| compound | space group | functional | result |
|---|---|---|---|
| AgO14P4V2 | P-1 | r2SCAN+U | C45 -16.4 GPa; C46 -11.7 GPa; C56 23.0 GPa |
| Ga2Mg8Ru | C2/m | DFT-r2SCAN | imaginary dielectric function ε2 (interband only) at 0.5 eV 70; imaginary dielectric function ε2 (interband only) at 0.75 eV 40; imaginary dielectric function ε2 (interband only) at 1 eV 33; imaginary dielectric function ε2 (interband only) at 1.25 eV 28; imaginary dielectric function ε2 (interband only) at 1.5 eV 32; imaginary dielectric function ε2 (interband only) at 2 eV 26 |